DFT results

NaIn3S5 [Pbam, No. 55] / r²SCAN / electronic permittivity: 6.62 / lowest optical vibration: 31 cm⁻¹ / highest vibration at Γ, with the longitudinal shift: 328 cm⁻¹ / largest principal refractive index: 2.61 / mean Born charge of In: 3.52 e
CuIn2AlO5 [P-6m2] / r²SCAN / electronic permittivity: 4.28 / lowest optical vibration at Γ: 73 cm⁻¹ / highest vibration at Γ, with the longitudinal shift: 784 cm⁻¹ / mean frequency of the polar vibrations: 374 cm⁻¹
KLiLaTaO5 [P4/nmm, No. 129] / r²SCAN / electronic permittivity: 3.46 / lowest optical vibration at Γ: 54 cm⁻¹ / highest vibration at Γ, with the longitudinal shift: 880 cm⁻¹ / lowest polar vibration: 98 cm⁻¹ / static birefringence: 1.19
theta-Al2O3 / r²SCAN / electronic permittivity: 2.97 / lowest optical vibration at Γ: 198 cm⁻¹ / highest vibration at Γ, with the longitudinal shift: 961 cm⁻¹ [measured: Al2O3 (phase not stated): electronic permittivity = 3.1 (from n squared)]